Calculated properties

Crystal	Case	Functional	Remark	Result
clean Ru(0001)	reaction Ru(tmm)(CO)3 → C7H5O3Ru* + H* (by C-H scission; Ru(tmm)(CO)3 = tricarbonyl(trimethylenemethane)ruthenium) at a full inhibitor layer of 1,3-dimethylimidazol-2-ylidene (bound by IMe → C5H7N2* + ½ H2; 3.8 per nm²), lateral cell area 1.57 nm², under 10 Pa of gas	transition-state theory on optB88-vdW//r²SCAN+rVV10	not checked against measurements; from a constrained structure, not a true saddle; with estimated vibrations	Arrhenius activation energy E_a with the adsorbed state as initial state, T = 250 °C 4.25 eV; decadic logarithm of the rate coefficient in s⁻¹ for reaction out of the adsorbed state at 250 °C -28.5; log10 of the probability of reaction per gas-surface collision at 250 °C -41.0
amorphous HfO2 with 6.7 OH/nm²	reaction [C2H5O]* + HfI4 → I* + [C2H5O]HfI3 at a full inhibitor layer of ethanol (bound by EtOH + OH* → C2H5O* + H2O; 5.9 per nm²), less one molecule per cell,, lateral cell area 1.19 nm², under 10 Pa of gas	transition-state theory on optB88-vdW//r²SCAN+rVV10	not checked against measurements; a lower path may exist; from a constrained structure, not a true saddle; one patch of a glass that a learned potential made; the top may be a constrained point on the way into the layer; with estimated vibrations	Arrhenius activation energy E_a with the adsorbed state as initial state, T = 250 °C 0.68 eV; decadic logarithm of the rate coefficient in s⁻¹ for reaction out of the adsorbed state at 250 °C 5.5; log10 of the probability of reaction per gas-surface collision at 250 °C -3.9
native oxide of molybdenum, modeled as amorphous MoO3 with 4.1 OH per nm²	reaction O-H* + Mo(NMe2)4 → O-Mo(NMe2)3* + HNMe2 (Mo(NMe2)4 = tetrakis(dimethylamido)molybdenum), lateral cell area 1.46 nm², under 10 Pa of gas	transition-state theory on HSE06-D3(BJ)//r²SCAN+rVV10	r2SCAN+rVV10 missed its lab check on sticking probabilities; a higher saddle may lie on the way; a structure isn't fully relaxed; an unconfirmed saddle; one patch of a glass that a learned potential made	Arrhenius activation energy E_a with the adsorbed state as initial state, T = 250 °C 1.00 eV; decadic logarithm of the rate coefficient in s⁻¹ for reaction out of the adsorbed state at 250 °C 2.1; log10 of the probability of reaction per gas-surface collision at 250 °C 0.0
a-Si3N4 with an areal density of 4.3 per nm² for NH2 and 4.3 per nm² for NH	reaction [C11H19O2]* + RuO4 → [C11H19O2]O2RuO2* at a full inhibitor layer of 2,2,6,6-tetramethyl-3,5-heptanedione (enol) (bound by Hthd + NH2* → C11H19O2* + NH3; 1.7 per nm²), less one molecule per cell,, lateral cell area 1.16 nm², under 10 Pa of gas	transition-state theory on optB88-vdW//r²SCAN+rVV10	not checked against measurements; its edge-sharing tetrahedra may be unusually reactive; one patch of a glass that a learned potential made; the reference layer relaxed to a lower form; the slab has a lower form; with estimated vibrations	Arrhenius activation energy E_a with the adsorbed state as initial state, T = 250 °C 0.50 eV; decadic logarithm of the rate coefficient in s⁻¹ for reaction out of the adsorbed state at 250 °C 7.2; log10 of the rate constant of the reverse reaction in s⁻¹ at 250 °C 4.4; log10 of the forward turnover frequency in s⁻¹ at 250 °C, neglecting the reverse reaction 3.5
clean Co(0001)	reaction MoCl5 → MoCl4* + Cl* at a full inhibitor layer of (dimethylamino)trimethylsilane (bound by SiMe3(NMe2) → SiC5H14N* + ½ H2; 2.0 per nm²), less one molecule per cell,, lateral cell area 1.47 nm², under 10 Pa of gas	transition-state theory on r²SCAN+rVV10	not checked against measurements; with estimated vibrations	Arrhenius activation energy E_a with the adsorbed state as initial state, T = 400 °C 0.11 eV; log10 of the prefactor of the reaction from the adsorbed state in s⁻¹ at 400 °C 13.2; decadic logarithm of the rate coefficient in s⁻¹ for reaction out of the adsorbed state at 400 °C 12.4; log10 of the rate constant of the reverse reaction in s⁻¹ at 400 °C 12.6; log10 of the forward turnover frequency in s⁻¹ at 400 °C, neglecting the reverse reaction 4.1
clean (100)-oriented TiN surface	reaction MoO2Cl2 → MoO2Cl* + Cl* at a full inhibitor layer of bis(dimethylamino)dimethylsilane (bound by SiMe2(NMe2)2 → SiC4H12N* + C2H6N*; 1.1 per nm²), lateral cell area 1.78 nm², under 10 Pa of gas	transition-state theory on optB88-vdW//r²SCAN+rVV10	not checked against measurements; from a constrained structure, not a true saddle; with estimated vibrations	Arrhenius activation energy E_a with the adsorbed state as initial state, T = 400 °C 0.48 eV; decadic logarithm of the rate coefficient in s⁻¹ for reaction out of the adsorbed state at 400 °C 9.7; log10 of the rate constant of the reverse reaction in s⁻¹ at 400 °C 9.1; log10 of the forward turnover frequency in s⁻¹ at 400 °C, neglecting the reverse reaction 4.2
clean W(110)	reaction MoCl5 → MoCl4* + Cl* at a full inhibitor layer of 1-hexyne (bound by BuCCH → C6H9* + ½ H2; 5.4 per nm²), lateral cell area 1.48 nm², under 10 Pa of gas	transition-state theory on r²SCAN+rVV10	not checked against measurements; an unconfirmed saddle; the adsorbed precursor is ionized, so this holds only at about one per cell; the top may be a constrained point on the way into the layer; with estimated vibrations	Arrhenius activation energy E_a with the adsorbed state as initial state, T = 400 °C 1.58 eV; log10 of the prefactor of the reaction from the adsorbed state in s⁻¹ at 400 °C 11.4; decadic logarithm of the rate coefficient in s⁻¹ for reaction out of the adsorbed state at 400 °C -0.5; log10 of the forward turnover frequency in s⁻¹ at 400 °C, neglecting the reverse reaction -5.2
AlN(0001), with NH2 on three in four of the top Al atoms and NH3 on the rest	reaction N-H* + Hf(NEtMe)4 → N-Hf(NEtMe)3* + HNEtMe (Hf(NEtMe)4 = tetrakis(ethylmethylamido)hafnium), 1.00 nm² cell, gas at 10 Pa	transition-state theory on HSE06-D3(BJ)//r²SCAN+rVV10	r2SCAN+rVV10 missed its lab check on sticking probabilities; crowded by its periodic images; the polar slab has an unscreened field	Arrhenius activation energy E_a with the adsorbed state as initial state, T = 250 °C 0.99 eV; decadic logarithm of the rate coefficient in s⁻¹ for reaction out of the adsorbed state at 250 °C 1.6; log10 of the rate constant of the reverse reaction in s⁻¹ at 250 °C 12.8; log10 of the probability of reaction per gas-surface collision at 250 °C -9.3
clean Mo(110)	reaction Ru(EtCp)(NC4H4) → C11H12NRu* + H* (by C-H scission; Ru(EtCp)(NC4H4) = (ethylcyclopentadienyl)(pyrrolyl)ruthenium), lateral cell area 1.12 nm², under 10 Pa of gas	transition-state theory on optB88-vdW//r²SCAN+rVV10	r2SCAN+rVV10 missed its lab check on sticking probabilities; the adsorbed molecule has a nearly broken bond; with estimated vibrations	Arrhenius activation energy E_a with the adsorbed state as initial state, T = 250 °C 0.58 eV; decadic logarithm of the rate coefficient in s⁻¹ for reaction out of the adsorbed state at 250 °C 6.8
SiO2(101) in the α-cristobalite phase functionalized with Si-H groups at 4.9 nm⁻²	reaction Si-H* + BuSH → Si-SBu* + H2 (BuSH = butanethiol), lateral cell area 1.63 nm², under 10 Pa of gas	transition-state theory on rev-vdW-DF2//r²SCAN+rVV10	this method missed its lab check on sticking probabilities	Arrhenius activation energy E_a with the adsorbed state as initial state, T = 250 °C 1.83 eV; decadic logarithm of the rate coefficient in s⁻¹ for reaction out of the adsorbed state at 250 °C -6.0; log10 of the rate constant of the reverse reaction in s⁻¹ at 250 °C -13.6; log10 of the probability of reaction per gas-surface collision at 250 °C -20.0
Si(100)-(2×1), with one H on each dimer atom	reaction Si-H* + SiH3Cl → Si-Cl* + SiH4, 1.18 nm² cell, gas at 10 Pa	transition-state theory on ωB97M-V//r²SCAN+rVV10	r2SCAN+rVV10 missed its lab check on sticking probabilities	Arrhenius activation energy E_a with the adsorbed state as initial state, T = 250 °C 1.83 eV; decadic logarithm of the rate coefficient in s⁻¹ for reaction out of the adsorbed state at 250 °C -4.8; log10 of the rate constant of the reverse reaction in s⁻¹ at 250 °C -5.3; log10 of the probability of reaction per gas-surface collision at 250 °C -17.9
OH-covered Cu2O(100) (5.6 bridging OH per nm²), a model for native Cu oxide	reaction [C2H3O2]* + Ru(tmm)(CO)3 → [C2H3O2]Ru(tmm)(CO)2* + CO (Ru(tmm)(CO)3 = tricarbonyl(trimethylenemethane)ruthenium) at a full inhibitor layer of acetic acid (bound by AcOH + OH* → C2H3O2* + H2O; 5.6 per nm²), less one molecule per cell,, lateral cell area 1.43 nm², under 10 Pa of gas	transition-state theory on rev-vdW-DF2//r²SCAN+rVV10	not checked against measurements; an unconfirmed saddle; with estimated vibrations	Arrhenius activation energy E_a with the adsorbed state as initial state, T = 250 °C 2.06 eV; decadic logarithm of the rate coefficient in s⁻¹ for reaction out of the adsorbed state at 250 °C -7.5; log10 of the rate constant of the reverse reaction in s⁻¹ at 250 °C 7.5; log10 of the probability of reaction per gas-surface collision at 250 °C -20.7
amorphous Al2O3 with 7.2 OH/nm²	reaction [C6H6N]* + Mo(PhEt)2 → [C6H6N]Mo(PhEt)* + PhEt (Mo(PhEt)2 = bis(ethylbenzene)molybdenum) at a full inhibitor layer of aniline (bound by aniline + OH* → C6H6N* + H2O; 4.5 per nm²), lateral cell area 1.11 nm², under 10 Pa of gas	transition-state theory on HSE06-D3(BJ)//r²SCAN+rVV10	not checked against measurements; crowded by its periodic images; from a constrained structure, not a true saddle; one patch of a glass that a learned potential made; the slab has a lower form; with estimated vibrations	Arrhenius activation energy E_a with the adsorbed state as initial state, T = 250 °C 4.47 eV; decadic logarithm of the rate coefficient in s⁻¹ for reaction out of the adsorbed state at 250 °C -30.9
clean Cu(111)	reaction HfCl4 → HfCl3* + Cl* at a full inhibitor layer of butylamine (bound by BuNH2 → C4H10N* + ½ H2; 6.1 per nm²), lateral cell area 1.48 nm², under 10 Pa of gas	transition-state theory on rev-vdW-DF2//r²SCAN+rVV10	not checked against measurements; an inhibitor lifts off the surface, over an unknown barrier; from a constrained structure, not a true saddle; includes a rearrangement of the surface; the inhibitors move aside, over an unknown barrier; with estimated vibrations	Arrhenius activation energy E_a with the adsorbed state as initial state, T = 250 °C 0.63 eV; decadic logarithm of the rate coefficient in s⁻¹ for reaction out of the adsorbed state at 250 °C 6.7; log10 of the forward turnover frequency in s⁻¹ at 250 °C, neglecting the reverse reaction -4.2
amorphous Ta2O5 with 4.7 OH/nm²	reaction [C4H9O3P]H* + HfCl4 → [C4H9O3P]HfCl3* + HCl at a full inhibitor layer of butylphosphonic acid (bound by BuPO3H2 + OH* → PC4H10O3* + H2O; 4.7 per nm²), lateral cell area 1.27 nm², under 10 Pa of gas	transition-state theory on optB88-vdW//r²SCAN+rVV10	not checked against measurements; one patch of a glass that a learned potential made; the slab has a lower form; with estimated vibrations	Arrhenius activation energy E_a with the adsorbed state as initial state, T = 250 °C 0.93 eV; decadic logarithm of the rate coefficient in s⁻¹ for reaction out of the adsorbed state at 250 °C 2.4; log10 of the probability of reaction per gas-surface collision at 250 °C -8.8
hydroxylated m-ZrO2(-111) surface (4.5 bridging OH/nm²)	reaction C6H6N* + H2O → aniline + OH* at a full inhibitor layer of aniline (bound by aniline + OH* → C6H6N* + H2O; 2.3 per nm²), lateral cell area 1.33 nm², under 10 Pa of gas	transition-state theory on ωB97M-V//r²SCAN+rVV10	r2SCAN+rVV10 missed its lab check on layers' densities and losses	Arrhenius activation energy E_a with the adsorbed state as initial state, T = 250 °C 0.33 eV; decadic logarithm of the rate coefficient in s⁻¹ for reaction out of the adsorbed state at 250 °C 9.7; log10 of the rate constant of the reverse reaction in s⁻¹ at 250 °C 8.7; −k_B d ln k_des/d(1/T) of the gaseous product at 250 °C 1.24 eV; log10 of the desorption rate constant of the gaseous product in s⁻¹ at 250 °C 6.5; log10 of the probability of reaction per gas-surface collision at 250 °C -0.7
wurtzite CoO(0001) with 5.7 bridging OH per nm² (a model of cobalt's native oxide)	reaction Ru(EtCp)2 → C14H17Ru* + H* (by C-H scission, and then H2O leaves to the gas, taking the surface's OH with it; Ru(EtCp)2 = bis(ethylcyclopentadienyl)ruthenium), 1.40 nm² cell, gas at 10 Pa	transition-state theory on rev-vdW-DF2//r²SCAN+rVV10	this method missed its lab check on sticking probabilities; an approximate top, which may be no true saddle; other bonds change too; this method nearly closes the oxide's gap	Arrhenius activation energy E_a with the adsorbed state as initial state, T = 250 °C 0.67 eV; decadic logarithm of the rate coefficient in s⁻¹ for reaction out of the adsorbed state at 250 °C 6.4; log10 of the rate constant of the reverse reaction in s⁻¹ at 250 °C 8.2; log10 of the probability of reaction per gas-surface collision at 250 °C -5.1
a-Si2N2O with NH2, OH and NH surface densities of 1.7, 3.4 and 3.4 nm⁻²	reaction O-H* + SiH3Me → O-SiH2Me* + H2 (SiH3Me = methylsilane), lateral cell area 1.18 nm², under 10 Pa of gas	transition-state theory on r²SCAN+rVV10	this method missed its lab check on sticking probabilities; its edge-sharing tetrahedra may be unusually reactive; one patch of a glass that a learned potential made; the slab has a lower form	Arrhenius activation energy E_a with the adsorbed state as initial state, T = 250 °C 1.25 eV; log10 of the prefactor of the reaction from the adsorbed state in s⁻¹ at 250 °C 11.4; decadic logarithm of the rate coefficient in s⁻¹ for reaction out of the adsorbed state at 250 °C -0.7; log10 of the rate constant of the reverse reaction in s⁻¹ at 250 °C -7.6; log10 of the probability of reaction per gas-surface collision at 250 °C -13.0
H-capped germanium (100)-(2×1) surface, one H on each atom of the dimers	reaction Ge-H* + PCl3 → Ge-Cl* + PHCl2, lateral cell area 1.28 nm², under 10 Pa of gas	transition-state theory on r²SCAN+rVV10	this method missed its lab check on sticking probabilities	Arrhenius activation energy E_a with the adsorbed state as initial state, T = 250 °C 1.12 eV; log10 of the prefactor of the reaction from the adsorbed state in s⁻¹ at 250 °C 12.8; decadic logarithm of the rate coefficient in s⁻¹ for reaction out of the adsorbed state at 250 °C 2.0; log10 of the rate constant of the reverse reaction in s⁻¹ at 250 °C -2.5; log10 of the probability of reaction per gas-surface collision at 250 °C -12.0
amorphous TiO2 with 4.1 OH/nm²	reaction Mo(CO)6 → Mo(CO)5* + CO, lateral cell area 1.46 nm², under 10 Pa of gas	transition-state theory on ωB97M-V//r²SCAN+rVV10	r2SCAN+rVV10 missed its lab check on sticking probabilities; one patch of a glass that a learned potential made	Arrhenius activation energy E_a with the adsorbed state as initial state, T = 250 °C 1.29 eV; decadic logarithm of the rate coefficient in s⁻¹ for reaction out of the adsorbed state at 250 °C 0.3; log10 of the rate constant of the reverse reaction in s⁻¹ at 250 °C 5.6; log10 of the probability of reaction per gas-surface collision at 250 °C -10.5